DFT results

| Compound | System | Functional | Remark | Al 2p3/2 core-level binding energy (CLBE, from the surface's pre-adsorption vacuum level, aligned to one measured peak) [eV] |
|---|---|---|---|---|
| clean a-Al2O3 slab | surface Al atom (bonded to 3 O, and to C of the adsorbate; 0.3 Å below the adsorbate-free surface's top heavy atom) beside intact adsorbed CO, adsorbate coverage of 0.90 per nm² | PBEsol ΔSCF on r²SCAN+rVV10 geometries | one small patch, and a learned potential made the glass; its calibration, in a metal, may not carry over | 79.59 |